At the r2SCAN level, I substituting for Te (site 1 of 6) in CdZn2Te3 (P3m1) (1 in 18) shows an a-axis lattice constant of 4.453 Å, a c of 21.85 Å, a mean dopant-site bond length (CN = 4) of 2.931 Å and a change in average atomic volume of 1.823 %.

At the r2SCAN level, Rb4PtAs2 (R-3m, rhombohedral) shows an a-axis lattice constant of 5.870 Å, a c of 28.22 Å, a crystallographic density D_x of 4.063 g/cm3, an average nearest-neighbor distance of 3.028 Å and a minimum distance between any two atoms of 2.342 Å.

According to r2SCAN, Mg2AgGaS4 (I-42m, tetragonal) has an a-axis lattice constant of 5.732 Å and a c of 10.73 Å.

According to r2SCAN, RhSnTe (P2_1/c, monoclinic) has an a-axis lattice constant of 6.727 Å, a unit cell dimension b of 6.639 Å, a c of 6.816 Å, a crystallographic density D_x of 8.549 g/cm3, an average nearest-neighbor distance of 2.634 Å and a conventional unit cell angle β of 117.0 degrees.

According to r2SCAN, a P_Se center (next to 1 Ge, 3 Li and 2 Zr) in Li2GeZrSe4 (P2/m, monoclinic) (1 of 16 replaced) has an a-axis lattice constant of 6.724 Å, a unit cell dimension b of 3.861 Å, a c of 6.822 Å, a mean dopant-site bond length (CN = 6) of 2.645 Å and a change in average atomic volume of -1.255 %.

At the r2SCAN level, a Cl_S center (site 3 of 3) in ordered MgPbS1.5Se0.5 (Pm, monoclinic) (1 of 12 replaced) shows an a-axis lattice constant of 6.807 Å, a unit cell dimension b of 3.927 Å, a c of 7.203 Å, a mean dopant-site bond length (CN = 3) of 2.597 Å and a change in average atomic volume of 0.340 %.

According to r2SCAN, a Lu_Ba center (site 3 of 3) in 6H-Ba4Ta2O9 (P6_3/m, hexagonal) (1 of 8 replaced) has an a-axis lattice constant of 5.986 Å, a c of 16.43 Å, a mean dopant-site bond length (CN = 6) of 2.272 Å and a change in average atomic volume of -4.089 %.

At the r2SCAN level, a Ga_C center (site 2 of 2) in Si7C (Cm, monoclinic) (1 of 4 replaced) shows an a-axis lattice constant of 13.84 Å, a unit cell dimension b of 3.682 Å, a c of 12.77 Å, a mean dopant-site bond length (CN = 4) of 2.369 Å and a change in average atomic volume of 4.185 %.

At the r2SCAN level, a Zr_Sc center in BaSc2Pt2 (I4/mmm, tetragonal) (1 of 10 replaced) shows an a-axis lattice constant of 4.569 Å, a c of 11.71 Å, a mean dopant-site bond length (CN = 4) of 2.696 Å and a change in average atomic volume of 0.108 %.

At the HSE06 level, a Ga_Sn center in Sn2Nb2O7 (C2/m, monoclinic) (with 25% gallium) shows an a-axis lattice constant of 7.961 Å, a unit cell dimension b of 7.327 Å, a c of 5.347 Å, a mean dopant-site bond length (CN = 4) of 2.039 Å and a change in average atomic volume of -2.515 %.

According to r2SCAN, Nb2PtGa3 (P6_3/mmc, hexagonal) has an a-axis lattice constant of 5.172 Å and a c of 8.028 Å.

At the PBEsol level, a Cu_Ni center (next to 4 Fe, 5 Ni and 3 Pt) in Fe3Co2Pt3Ni4 (Pm, monoclinic) (1 of 8 replaced) shows an a-axis lattice constant of 5.167 Å, a unit cell dimension b of 3.610 Å, a c of 8.149 Å, a mean dopant-site bond length (CN = 12) of 2.577 Å and a change in average atomic volume of 0.355 %.

According to HSE06, ZnInAsSe (R3m, rhombohedral) has an a-axis lattice constant of 4.202 Å, a c of 20.43 Å, a crystallographic density D_x of 5.328 g/cm3, an average nearest-neighbor distance of 2.509 Å and an avg. distance from Zn to its 4 NNs of 2.530 Å.

At the r2SCAN level, Sc4CSe3 (Cmmm, orthorhombic) shows an a-axis lattice constant of 7.582 Å, a unit cell dimension b of 10.62 Å and a c of 3.667 Å.

At the r2SCAN level, a Te_Ir center in Sr4IrO6 (R-3c, rhombohedral) (1 of 4 replaced) shows an a-axis lattice constant of 9.776 Å, a c of 11.94 Å, a mean dopant-site bond length (CN = 6) of 1.946 Å and a change in average atomic volume of 1.291 %.

At the r2SCAN level, a Sn_Bi center in SrAgBiSe3 (P2_1/m, monoclinic) (1 of 4 replaced) shows an a-axis lattice constant of 8.612 Å, a unit cell dimension b of 4.226 Å, a c of 9.272 Å, a mean dopant-site bond length (CN = 6) of 2.902 Å and a change in average atomic volume of -0.775 %.